Simulation summary

Compound	Case	Method	Remark	Result
single B-for-Si substitution 4.6 Å deep in the Si/Ti-terminated C54-TiSi2(131) slab	lattice parameters a < b < c	RPBE on rescaled rev-vdW-DF2 geometries	the same calculation in rev-vdW-DF2 missed its lab check on pure metals	substitutional impurity formation energy (μ_B set by gaseous BH3 minus 3/2 H2, μ_Si by bulk solid Si) 0.85 eV
Pd substituting for one Ir atom at a depth of 4.4 Å in Ir(111)	-	BEEF-vdW on rescaled rev-vdW-DF2 geometries	the same calculation in rev-vdW-DF2 missed its lab check on pure metals	substitutional energy of Pd at the Ir site (μ_Pd and μ_Ir from the pure solids) 0.48 eV
Mo substituting for one Al atom in the first atomic layer of Al-terminated γ-TiAl(110)	reference cell for Miller indices: 4 atoms	RPBE on rescaled rev-vdW-DF2 geometries	the same calculation in rev-vdW-DF2 missed its lab check on pure metals	substitutional energy of Mo at the Al site (μ_Mo and μ_Al from the pure solids) 1.35 eV; E_seg (vs. equivalent site 5.5 Å deep, negative when this site is preferred) 0.68 eV
one Ge-for-Al substitution 2.8 Å deep in RuAl(100) with Al termination	-	BEEF-vdW on rescaled rev-vdW-DF2 geometries	the same calculation in rev-vdW-DF2 missed its lab check on pure metals	substitutional energy of Ge at the Al site (μ_Ge and μ_Al from the pure solids) 0.74 eV; E_seg (vs. equivalent site 5.8 Å deep, negative when this site is preferred) 0.16 eV
Ni in place of one Al atom in the top plane of the Al-terminated Al3Ta(110) surface	-	RPBE on rescaled rev-vdW-DF2 geometries	the same calculation in rev-vdW-DF2 missed its lab check on pure metals	E_sub (Ni replacing Al, vs. solid Al and FM solid Ni) 0.35 eV; E_seg (vs. equivalent site 5.3 Å deep, negative when this site is preferred) 0.17 eV
P in place of one Ni atom in the top plane of the ferromagnetic Ni(111) surface	-	rev-vdW-DF2	this method missed its lab check on pure metals	substitution energy of P for Ni (P referenced to gas-phase PH3 minus 3/2 H2, Ni to ferromagnetic bulk Ni) -2.13 eV; E_seg (vs. equivalent site 4.0 Å deep, negative when this site is preferred) -0.86 eV
S_Al defect 2.5 Å beneath the Al/Sc-terminated (111) surface of Al3Sc	-	BEEF-vdW on rescaled rev-vdW-DF2 geometries	the same calculation in rev-vdW-DF2 missed its lab check on pure metals	incorporation energy of S in place of Al (vs. gaseous H2S less H2 for S, crystalline Al for the removed atom) -0.04 eV; E_seg (vs. equivalent site 4.9 Å deep, negative when this site is preferred) -0.40 eV
Si_Nb antisite 1.2 Å below the Si-terminated NbSi2(10-12) surface	silicon relaxes away from the ideal site	RPBE on rescaled rev-vdW-DF2 geometries	the same calculation in rev-vdW-DF2 missed its lab check on pure metals	substitutional energy of Si at the Nb site (μ_Si and μ_Nb from the pure solids) 2.49 eV; E_seg (vs. equivalent site 4.1 Å deep, negative when this site is preferred) -1.48 eV
N-terminated (10-11) surface of epsilon-phase TaN containing one Cu-on-Ta point defect at a depth of 0.6 Å	-	RPBE on rescaled rev-vdW-DF2 geometries	the same calculation in rev-vdW-DF2 missed its lab check on pure metals	substitutional energy of Cu at the Ta site (μ_Cu and μ_Ta from the pure solids) 1.54 eV; E_seg (vs. equivalent site 3.7 Å deep, negative when this site is preferred) -2.59 eV
Cu on Nb's site in amorphous NbN	mean over sites	r2SCAN	not checked against measurements; a learned potential made the glass	substitutional formation energy referenced to bulk Cu and bulk Nb 2.38 eV
Cl_Si defect 0.3 Å beneath the Ni/Si-terminated (111) surface of NiSi	off-site relaxation of Cl, indices for a cell with b < a < c	BEEF-vdW on rescaled rev-vdW-DF2 geometries	the same calculation in rev-vdW-DF2 missed its lab check on pure metals	substitution energy of Cl for Si (Cl referenced to gas-phase HCl minus ½ H2, Si to solid Si) -0.04 eV; E_seg (vs. equivalent site 4.9 Å deep, negative when this site is preferred) -3.17 eV
Mg in place of one Si atom in the top plane of the Si-terminated MnP-type RhSi(011) surface	axis convention b < a < c	BEEF-vdW on rescaled rev-vdW-DF2 geometries	the same calculation in rev-vdW-DF2 missed its lab check on pure metals	substitutional energy of Mg at the Si site (μ_Mg and μ_Si from the pure solids) 0.33 eV; E_seg (vs. equivalent site 4.2 Å deep, negative when this site is preferred) -1.09 eV
B in place of one Si atom 2.1 Å below the Ru/Si-terminated CsCl-type RuSi(110) surface	-	rev-vdW-DF2	this method missed its lab check on pure metals	substitutional impurity formation energy (μ_B set by gaseous BH3 minus 3/2 H2, μ_Si by bulk solid Si) 0.51 eV; E_seg (vs. equivalent site 4.2 Å deep, negative when this site is preferred) -0.08 eV
Hf_Al defect 2.1 Å beneath the Al/Ni-terminated (110) surface of NiAl	-	r2SCAN+rVV10 on rescaled rev-vdW-DF2 geometries	the same calculation in rev-vdW-DF2 missed its lab check on pure metals	substitutional energy of Hf at the Al site (μ_Hf and μ_Al from the pure solids) 0.65 eV; E_seg (vs. equivalent site 4.2 Å deep, negative when this site is preferred) -0.25 eV
Br in place of one Cu atom 2.5 Å below the Cu(110) surface	-	BEEF-vdW on rescaled rev-vdW-DF2 geometries	the same calculation in rev-vdW-DF2 missed its lab check on pure metals	substitution energy of Br for Cu (Br referenced to gas-phase HBr minus ½ H2, Cu to solid Cu) 2.17 eV; E_seg (vs. equivalent site 3.7 Å deep, negative when this site is preferred) -0.09 eV
Al substituting for Ti in amorphous Ti42Si8N50	averaged over sites	r2SCAN	not checked against measurements; a learned potential made the glass	substitutional formation energy referenced to bulk Al and bulk Ti 1.13 eV